- amorphous Si₂N₂O slab bearing NH₂ (1.7 nm⁻²), OH (3.4 nm⁻²) and NH (3.4 nm⁻²), reaction O-H* + Hf(NMe2)4 → O-Hf(NMe2)3* + HNMe2 (Hf(NMe2)4 = tetrakis(dimethylamido)hafnium) at a full inhibitor layer of (dimethylamino)trimethylsilane (bound by SiMe3(NMe2) + H* → SiC3H9* + C2H7N; 2.5 per nm²), surface cell area 1.18 nm², p = 10 Pa: transition-state theory on rev-vdW-DF2//r2SCAN+rVV10 (remark: not checked against measurements; from a constrained structure, not a true saddle; its edge-sharing tetrahedra may be unusually reactive; one patch of a glass that a learned potential made; the slab has a lower form; with estimated vibrations) log k (base 10, k in s⁻¹) for the surface reaction from the adsorbed state at 250 °C -36.7
- bare (110) face of molybdenum, reaction AlCl3 → AlCl2* + Cl* at a full inhibitor layer of butanethiol (bound by BuSH → C4H9S* + ½ H2; 5.9 per nm²), surface cell area 1.54 nm², p = 10 Pa: transition-state theory on rev-vdW-DF2//r2SCAN+rVV10 (remark: not checked against measurements; from a constrained structure, not a true saddle; the inhibitors move aside, over an unknown barrier; the top may be a constrained point on the way into the layer; with estimated vibrations) log k (base 10, k in s⁻¹) for the surface reaction from the adsorbed state at 250 °C -13.8
- bare TiN(100), reaction Mo(MeCp)(CO)2(NO) → O* + C8H7MoNO2* (Mo(MeCp)(CO)2(NO) = dicarbonyl(methylcyclopentadienyl)(nitrosyl)molybdenum) at a full inhibitor layer of butanethiol (bound by BuSH → C4H9S* + ½ H2; 5.6 per nm²), 1.78 nm² cell, gas at 10 Pa: transition-state theory on rev-vdW-DF2//r2SCAN+rVV10 (remark: not checked against measurements; a structure isn't fully relaxed; from a constrained structure, not a true saddle; the inhibitors move aside, over an unknown barrier; the reference layer relaxed to a lower form; the top may be a constrained point on the way into the layer; with estimated vibrations) log k (base 10, k in s⁻¹) for the surface reaction from the adsorbed state at 250 °C -49.1
- a-SiO₂ slab with 4.1 surface OH per nm², reaction O-[C3H9Si]* + Si(NCO)4 → O-Si(NCO)3* + [C3H9Si]NCO at a full inhibitor layer of (dimethylamino)trimethylsilane (bound by SiMe3(NMe2) + H* → SiC3H9* + C2H7N; 2.8 per nm²), less one molecule per cell,, surface cell area 1.45 nm², p = 10 Pa: transition-state theory on ωB97M-V//r2SCAN+rVV10 (remark: not checked against measurements; one patch of a glass that a learned potential made; the slab has a lower form; with estimated vibrations) log k (base 10, k in s⁻¹) for the surface reaction from the adsorbed state at 250 °C -11.1
- bare W(110), reaction Ru(EtCp)2 → Ru(EtCp)* + EtCp* (Ru(EtCp)2 = bis(ethylcyclopentadienyl)ruthenium) at a full inhibitor layer of butanethiol (bound by BuSH → C4H9S* + ½ H2; 6.1 per nm²), less one molecule per cell,, 1.48 nm² cell, gas at 10 Pa: transition-state theory on rev-vdW-DF2//r2SCAN+rVV10 (remark: not checked against measurements; a structure isn't fully relaxed; from a constrained structure, not a true saddle; the reference layer relaxed to a lower form; with estimated vibrations) log k (base 10, k in s⁻¹) for the surface reaction from the adsorbed state at 250 °C -34.0
- hydroxylated (0001) surface of hexagonal La₂O₃ with 10.0 OH groups per nm², reaction MoO2Cl2 → MoO2Cl* + Cl* at a full inhibitor layer of butanethiol (bound by BuSH + OH* → C4H9S* + H2O; 5.8 per nm²), surface cell area 1.20 nm², p = 10 Pa: transition-state theory on optB88-vdW//r2SCAN+rVV10 (remark: not checked against measurements; from a constrained structure, not a true saddle; the slab has a lower form; the surface has many forms, and lower ones may exist; with estimated vibrations) log k (base 10, k in s⁻¹) for the surface reaction from the adsorbed state at 400 °C -0.3
- H-terminated Ru(0001) with one H atom in every fcc hollow, reaction Hf(MeCp)2Me(OMe) → Hf(MeCp)2(OMe)* + Me* (Hf(MeCp)2Me(OMe) = methoxo(methyl)bis(methylcyclopentadienyl)hafnium), surface cell area 1.01 nm², p = 10 Pa: transition-state theory on rev-vdW-DF2//r2SCAN+rVV10 (remark: this method missed its lab check on sticking probabilities; another reaction may be faster; crowded by its periodic images; from a constrained structure, not a true saddle; with estimated vibrations) log k (base 10, k in s⁻¹) for the surface reaction from the adsorbed state at 250 °C 4.6
- (OH + H)/Si(100)-(2×1) (1 OH and 1 H per dimer, all OH on the same side of the row), reaction O-[C3H9Si]* + MoCl5 → O-MoCl4* + [C3H9Si]Cl at a full inhibitor layer of (dimethylamino)trimethylsilane (bound by SiMe3(NMe2) + H* → SiC3H9* + C2H7N; 3.4 per nm²), less one molecule per cell,, surface cell area 1.18 nm², p = 10 Pa: transition-state theory on rev-vdW-DF2//r2SCAN+rVV10 (remark: not checked against measurements; an electron may have moved between the precursor and the surface; an unconfirmed saddle; its electronic state is in doubt; with estimated vibrations) log k (base 10, k in s⁻¹) for the surface reaction from the adsorbed state at 400 °C -3.6
- w-CoO(0001) with a bridging OH density of 5.7 × 10¹⁴ cm⁻² (Co native oxide model), reaction O-H* + Hf(NMe2)4 → O-Hf(NMe2)3* + HNMe2 (Hf(NMe2)4 = tetrakis(dimethylamido)hafnium) at a full inhibitor layer of bis(dimethylamino)dimethylsilane (bound by SiMe2(NMe2)2 + H* → SiC4H12N* + C2H7N; 2.8 per nm²), surface cell area 1.40 nm², p = 10 Pa: transition-state theory on optB88-vdW//r2SCAN+rVV10 (remark: not checked against measurements; from a constrained structure, not a true saddle; this method nearly closes the oxide's gap; with estimated vibrations) log k (base 10, k in s⁻¹) for the surface reaction from the adsorbed state at 250 °C -46.9
- bare Cu(111), reaction [C4H9S]* + AlH3(NMe3) → [C4H9S]AlH3* + NMe3 (AlH3(NMe3) = trihydrido(trimethylamine)aluminium) at a full inhibitor layer of butanethiol (bound by BuSH → C4H9S* + ½ H2; 6.1 per nm²), 1.48 nm² cell, gas at 10 Pa: transition-state theory on rev-vdW-DF2//r2SCAN+rVV10 (remark: not checked against measurements; a higher saddle may lie on the way; with estimated vibrations) log k (base 10, k in s⁻¹) for the surface reaction from the adsorbed state at 250 °C -12.3
- aminated m-HfO₂(001) (3.8 μ-NH₂ and 3.8 μ-OH per nm²), reaction O-H* + HfCl4 → O-HfCl3* + HCl at a full inhibitor layer of butanethiol (bound by BuSH + NH2* → C4H9S* + NH3; 3.8 per nm²), surface cell area 1.06 nm², p = 10 Pa: transition-state theory on rev-vdW-DF2//r2SCAN+rVV10 (remark: not checked against measurements; from a constrained structure, not a true saddle; the slab has a lower form; the top is only an upper limit; the top may be a constrained point on the way into the layer; with estimated vibrations) log k (base 10, k in s⁻¹) for the surface reaction from the adsorbed state at 250 °C 4.7, log10 of the reaction probability at 250 °C -10.1
- non-crystalline RuO₂ skin on Ru(0001) carrying 3.8 OH groups per nm² (native oxide of ruthenium, modelled), reaction Hf(NMe2)4 → C8H23HfN4* + H* (by C-H scission; Hf(NMe2)4 = tetrakis(dimethylamido)hafnium) at a full inhibitor layer of bis(dimethylamino)dimethylsilane (bound by SiMe2(NMe2)2 + H* → SiC4H12N* + C2H7N; 1.9 per nm²), surface cell area 1.57 nm², p = 10 Pa: transition-state theory on optB88-vdW//r2SCAN+rVV10 (remark: not checked against measurements; its electronic state is in doubt; one patch of a glass that a learned potential made; with estimated vibrations) log k (base 10, k in s⁻¹) for the surface reaction from the adsorbed state at 250 °C 3.6
- Si₀.₅Ge₀.₅(100)-2×1 surface with one hydrogen atom bonded to each end of every dimer, reaction Ge-H* + RuCp2 → Ge-Ru(C5H5)* + CpH (RuCp2 = bis(cyclopentadienyl)ruthenium), surface cell area 1.22 nm², p = 10 Pa: transition-state theory on optB88-vdW//r2SCAN+rVV10 (remark: r2SCAN+rVV10 missed its lab check on sticking probabilities; one random arrangement of the alloy; with estimated vibrations) log k (base 10, k in s⁻¹) for the surface reaction from the adsorbed state at 250 °C -2.2
- 4H-SiC(0001) slab with every top-layer silicon atom terminated by one OH group, reaction O-H* + Mo(PhEt)2 → O-Mo(PhEt)(PhEt·H)* (Mo(PhEt)2 = bis(ethylbenzene)molybdenum), surface cell area 0.98 nm², p = 10 Pa: transition-state theory on rev-vdW-DF2//r2SCAN+rVV10 (remark: this method missed its lab check on sticking probabilities; a lower path may exist; an electron probably moves on adsorption; crowded by its periodic images; on the hexagonally stacked one of this polytype's two terraces; with estimated vibrations) log k (base 10, k in s⁻¹) for the surface reaction from the adsorbed state at 250 °C -10.0
- clean amorphous Al₂O₃, reaction [C6H6N]* + Ru(tmm)(CO)3 → [C6H6N]Ru(tmm)(CO)2* + CO (Ru(tmm)(CO)3 = tricarbonyl(trimethylenemethane)ruthenium) at a full inhibitor layer of aniline (bound by aniline → C6H6N* + H*; 2.7 per nm²), less one molecule per cell,, surface cell area 1.11 nm², p = 10 Pa: transition-state theory on ωB97M-V//r2SCAN+rVV10 (remark: not checked against measurements; from a constrained structure, not a true saddle; one patch of a glass that a learned potential made; with estimated vibrations) log k (base 10, k in s⁻¹) for the surface reaction from the adsorbed state at 250 °C -10.8
- bare (0001) face of cobalt, reaction Ru(tmm)(CO)3 → Ru(tmm)(CO)2* + CO* (Ru(tmm)(CO)3 = tricarbonyl(trimethylenemethane)ruthenium) at a full inhibitor layer of 3-hexyne (bound by hexyne → C6H9* + ½ H2; 3.4 per nm²), surface cell area 1.47 nm², p = 10 Pa: transition-state theory on rev-vdW-DF2//r2SCAN+rVV10 (remark: not checked against measurements; from a constrained structure, not a true saddle; the top is only an upper limit; the top may be a constrained point on the way into the layer; with estimated vibrations) log k (base 10, k in s⁻¹) for the surface reaction from the adsorbed state at 250 °C -10.6
- bare cubic TaN(100), distorted, reaction Ru(dmbd)(CO)3 → C9H9O3Ru* + H* (by C-H scission, with the H going to the surface's N; Ru(dmbd)(CO)3 = tricarbonyl(2,3-dimethylbutadiene)ruthenium), surface cell area 1.54 nm², p = 10 Pa: transition-state theory on rev-vdW-DF2//r2SCAN+rVV10 (remark: this method missed its lab check on sticking probabilities; a structure isn't fully relaxed; includes a rearrangement of the surface; its electronic state is in doubt; the adsorbed molecule has a nearly broken bond; the ideal slab's distortion is peculiar to this cell; with estimated vibrations) log k (base 10, k in s⁻¹) for the surface reaction from the adsorbed state at 250 °C -0.1
- Ge(100)-2×1:H, with a single H on every dimer atom, reaction Ge-H* + HfCl4 → Ge-HfCl3* + HCl, surface cell area 1.28 nm², p = 10 Pa: transition-state theory on optB88-vdW//r2SCAN+rVV10 (remark: r2SCAN+rVV10 missed its lab check on sticking probabilities; with estimated vibrations) log k (base 10, k in s⁻¹) for the surface reaction from the adsorbed state at 250 °C -0.7
- Cu2O(100) with 5.6 bridging OH per nm² (a model of copper's native oxide), carrying the product of Ru(cymene)(chd) → C16H21Ru* + H* (by C-H scission, and then H2O leaves to the gas, taking the surface's OH with it), reaction Ru(cymene)(C6H7)* + H2 → RuH(C6H7)(cymene·H)*, surface cell area 1.43 nm², p = 10 Pa: transition-state theory on rev-vdW-DF2//r2SCAN+rVV10 (remark: not checked against measurements; a lower path may exist; the precursor's own reaction is doubtful; with estimated vibrations) log k (base 10, k in s⁻¹) for the surface reaction from the adsorbed state at 250 °C -3.1
- amorphous Ta2O5 with 4.7 OH per nm², reaction Mo(MeCp)(CO)2(NO) → Mo(CO)2(NO)* + MeCp* (Mo(MeCp)(CO)2(NO) = dicarbonyl(methylcyclopentadienyl)(nitrosyl)molybdenum), 1.27 nm² cell, gas at 10 Pa: transition-state theory on optB88-vdW//r2SCAN+rVV10 (remark: r2SCAN+rVV10 missed its lab check on sticking probabilities; one patch of a glass that a learned potential made; the saddle may be that of another motion; the slab has a lower form; with estimated vibrations) log k (base 10, k in s⁻¹) for the surface reaction from the adsorbed state at 250 °C -4.3
- bare Pt(111), reaction [C4H7O]* + Hf(NMe2)4 → NMe2* + [C4H7O]Hf(NMe2)3* (Hf(NMe2)4 = tetrakis(dimethylamido)hafnium) at a full inhibitor layer of butanal (bound by butanal → C4H7O* + ½ H2; 5.4 per nm²), 1.67 nm² cell, gas at 10 Pa: transition-state theory on rev-vdW-DF2//r2SCAN+rVV10 (remark: not checked against measurements; a structure isn't fully relaxed; from a constrained structure, not a true saddle; the reference layer relaxed to a lower form; with estimated vibrations) log k (base 10, k in s⁻¹) for the surface reaction from the adsorbed state at 250 °C -23.4
- AlN(0001), with NH2 on three in four of the top Al atoms and NH3 on the rest, carrying the product of N-H* + MoOF4 → N-MoOF3* + HF, reaction MoOF3* + H2 → MoHF3(OH)*, 1.00 nm² cell, gas at 10 Pa: transition-state theory on optB88-vdW//r2SCAN+rVV10 (remark: not checked against measurements; the adsorbed and transition states count from slightly different forms of the surface; the polar slab has an unscreened field; the precursor's own reaction is doubtful; the reference surface relaxed to a lower form; with estimated vibrations) log k (base 10, k in s⁻¹) for the surface reaction from the adsorbed state at 250 °C -7.4